First-principles data

* KCo2As2 (No. 139): r2SCAN meta-GGA resistivity at 300 K 23.1 μΩ cm